Simulation summary

According to HSE, a neutral Cl vacancy (site 1 of 3) in La4CoCl5 in C2/m (30-atom cell) has a theoretical maximum bandgap in the neighbourhood of the Fermi energy of 0.453 eV and a theoretical E$_{gap}$ (HOMO-LUMO) of 0.000 eV. At the r²SCAN level, the (010) surface of Cs2NaVO4 in P21/m (6.1 Å film) shows a mean distance to the closest neighbouring atom of 2.094 Å, a height difference between the highest and lowest nuclei in the film of 4.648 Å and a shortest interatomic contact of 1.695 Å. According to HSE, a neutral Sn-site vacancy (site 2 of 2) in Pb$_{3}$Sn$_{2}$S$_{4}$Se in Imm2 (calculated in a cell of 30 atoms) has a theoretical maximum bandgap in the neighbourhood of the Fermi energy of 0.284 eV and a theoretical E$_{gap}$ (HOMO-LUMO) of 0.284 eV. According to GGA-PBEsol, Pb substituting for Ga (4-fold site) in Y2Pt4Ga3Si in C222 (1 in 9) (remark: doubtful: it relaxed to a cell whose proportions differ from the given one's by over 8%) has a density of states within about 0.4 eV of the Fermi energy of 0.448 states/eV per atom. At the HSE level, FeCoNi$_{6}$ in Cmcm (remark: doubtful: the run may have ended in a false, metastable or unconverged electronic or spin state) shows a density of states within about 0.4 eV of the Fermi energy of 0.334 states/eV per atom and a spin polarization near E$_{F}$ of -36.99 %. According to HSE, La$_{5}$NS$_{4}$(100) surface in R-3m (film thickness 13.6 Å) has a vacuum work function of 3.5 eV. At the GAM level, ordered AlP$_{0.4}$As$_{0.2}$Sb$_{0.4}$(11-20) surface in R3m (film thickness 4.1 Å) shows an E$_{vac}$ − E$_{CBM}$ of 3.5 eV. At the r²SCAN level, a free-standing 2D crystal of ordered In$_{0.5}$Ga$_{0.5}$Cl$_{3}$ shows an average two-dimensional elastic modulus E$_{2D}$ of 24.72 N/m.